First-principles data

CuZnAlTe3 in Cm by an optimally tuned hybrid (PBE-based) → tuned share of exact exchange at short range 32.3 %, spread of the Wannier function that it's tuned on 3.13 Å²
monoclinic HfO2 in P2_1/c by an optimally tuned hybrid (PBE-based) → tuned share of exact exchange at short range 26.7 %, spread of the Wannier function that it's tuned on 1.07 Å²
Na3AlAs2 in Ibam by an optimally tuned hybrid (PBE-based) → tuned share of exact exchange at short range 31.9 %, spread of the Wannier function that it's tuned on 3.32 Å²
SiSe in Cmc2_1 by an optimally tuned hybrid (PBE-based) → tuned share of exact exchange at short range 34.3 %, spread of the Wannier function that it's tuned on 2.21 Å²
CuHg2BS4 in I-4 by an optimally tuned hybrid (PBE-based) → tuned share of exact exchange at short range 23.2 %, spread of the Wannier function that it's tuned on 2.39 Å²
Ba3Sc4O9 in R-3m by an optimally tuned hybrid (PBE-based) → tuned share of exact exchange at short range 24.5 %, spread of the Wannier function that it's tuned on 1.77 Å²
Ag2ZnSiTe4 in I-4 by an optimally tuned hybrid (PBE-based) → tuned share of exact exchange at short range 31.9 %, spread of the Wannier function that it's tuned on 3.14 Å²
Mg2Ge3O8 in C2/m by an optimally tuned hybrid (PBE-based) → tuned share of exact exchange at short range 29.5 %, spread of the Wannier function that it's tuned on 0.83 Å²
NaGe2N3 in Cmc2_1 by an optimally tuned hybrid (PBE-based) → tuned share of exact exchange at short range 23.8 %, spread of the Wannier function that it's tuned on 1.46 Å²
Be2Si2Bi3P in C2 by an optimally tuned hybrid (PBE-based) → tuned share of exact exchange at short range 23.2 %, spread of the Wannier function that it's tuned on 4.77 Å²
beta-NaGaO2 by an optimally tuned hybrid (PBE-based) → tuned share of exact exchange at short range 30.3 %, spread of the Wannier function that it's tuned on 0.98 Å²
In2MoO6 in P4_2/mnm by an optimally tuned hybrid (PBE-based) → tuned share of exact exchange at short range 19.7 %, spread of the Wannier function that it's tuned on 1.15 Å²
Ba2Mg2CuP3 in P63/mmc by an optimally tuned hybrid (PBE-based) → tuned share of exact exchange at short range 19.3 %, spread of the Wannier function that it's tuned on 4.02 Å²
BaMg2F6 in P4/mmm by an optimally tuned hybrid (PBE-based) → tuned share of exact exchange at short range 51.6 %, spread of the Wannier function that it's tuned on 0.55 Å²
chalcopyrite CuGaS2 in I-42d by an optimally tuned hybrid (PBE-based) → tuned share of exact exchange at short range 24.9 %, spread of the Wannier function that it's tuned on 3.65 Å²
AgCd2InS4 in Cm by an optimally tuned hybrid (PBE-based) → tuned share of exact exchange at short range 27.8 %, spread of the Wannier function that it's tuned on 2.19 Å²
LaCuOTe in P4/nmm by an optimally tuned hybrid (PBE-based) → tuned share of exact exchange at short range 29.8 %, spread of the Wannier function that it's tuned on 3.03 Å²
CdAs2O6 in P-31m by an optimally tuned hybrid (PBE-based) → tuned share of exact exchange at short range 26.6 %, spread of the Wannier function that it's tuned on 0.90 Å²
AlSe in R3m by an optimally tuned hybrid (PBE-based) → tuned share of exact exchange at short range 26.4 %, spread of the Wannier function that it's tuned on 2.43 Å²
In3AlP4 in P-43m by an optimally tuned hybrid (PBE-based) → tuned share of exact exchange at short range 23.2 %, spread of the Wannier function that it's tuned on 3.41 Å²
Ra3Y4O9 in R32 by an optimally tuned hybrid (PBE-based) → tuned share of exact exchange at short range 25.5 %, spread of the Wannier function that it's tuned on 1.71 Å²
SrAl(BO3)F2 in P-62c by an optimally tuned hybrid (PBE-based) → tuned share of exact exchange at short range 37.0 %, spread of the Wannier function that it's tuned on 0.93 Å²
Cs4Re6S13 in C2/c by an optimally tuned hybrid (PBE-based) → tuned share of exact exchange at short range 21.9 %, spread of the Wannier function that it's tuned on 2.75 Å²
half-Heusler HfNiSn in F-43m by an optimally tuned hybrid (PBE-based) → tuned share of exact exchange at short range 13.1 %, spread of the Wannier function that it's tuned on 5.68 Å²
Pb(SeH)I in P63mc by an optimally tuned hybrid (PBE-based) → tuned share of exact exchange at short range 36.3 %, spread of the Wannier function that it's tuned on 3.81 Å²
K2CuNbS4 in Fddd by an optimally tuned hybrid (PBE-based) → tuned share of exact exchange at short range 27.0 %, spread of the Wannier function that it's tuned on 2.21 Å²
Mg2CdTe3 in Cc by an optimally tuned hybrid (PBE-based) → tuned share of exact exchange at short range 40.2 %, spread of the Wannier function that it's tuned on 2.82 Å²
AgHgSeF in Pmma by an optimally tuned hybrid (PBE-based) → tuned share of exact exchange at short range 29.6 %, spread of the Wannier function that it's tuned on 2.77 Å²
ZnBeSe2 in I-42d by an optimally tuned hybrid (PBE-based) → tuned share of exact exchange at short range 35.5 %, spread of the Wannier function that it's tuned on 2.85 Å²
ordered CdSe0.5S0.5 in I-42d by an optimally tuned hybrid (PBE-based) → tuned share of exact exchange at short range 33.8 %, spread of the Wannier function that it's tuned on 3.08 Å²
Ag4TeSe5 in P1 by an optimally tuned hybrid (PBE-based) → tuned share of exact exchange at short range 27.2 %, spread of the Wannier function that it's tuned on 2.42 Å²
ZnIn2SnO6 in R3 by an optimally tuned hybrid (PBE-based) → tuned share of exact exchange at short range 23.2 %, spread of the Wannier function that it's tuned on 1.12 Å²